Simulation summary

the gas-phase reaction SiF3(OSiH3) → SiF2(OSiH3) + F
functional: CCSD(T)//PBE0-D3(BJ)
bond-breaking enthalpy at 298 K: 689.3 kJ/mol

gas-phase reaction Mo(PF3)4 → Mo(PF3)3 + PF3
functional: ωB97M-V//PBE0-D3(BJ)
remark: this method missed its lab check
bond-breaking enthalpy at 298 K: 139.0 kJ/mol
Gibbs free energy change of the reaction at 298 K and 1 bar: 89 kJ/mol
Gibbs free energy change of the reaction at 500 K and 1 bar: 53 kJ/mol
Gibbs free energy change of the reaction at 700 K and 1 bar: 17 kJ/mol